Simulation summary

(010) PrSi surface (Pnma) by r²SCAN → surface energy 1.00 J/m²
(110) Sc16RuAl47 surface (I4/mmm) by r²SCAN → surface energy 1.46 J/m²
(01-18) LuBiTe3 surface (R3m) by r2SCAN+rVV10 → surface energy 0.49 J/m²
(01-12) LiSbO3 surface (R3c) by r2SCAN+rVV10 (remark: may be polar) → surface energy 1.75 J/m²
(0001) TiV3C2As2 surface (P3m1) by r²SCAN → surface energy 1.73 J/m²
(10-12) LiPd surface (P-6m2) by r²SCAN → surface energy 1.23 J/m²
(152) ordered CdTe0.8Se0.2 surface (Imm2) by r2SCAN+rVV10 → surface energy 0.39 J/m²
(102) HfWSi surface (Pnma) by r²SCAN → surface energy 2.82 J/m²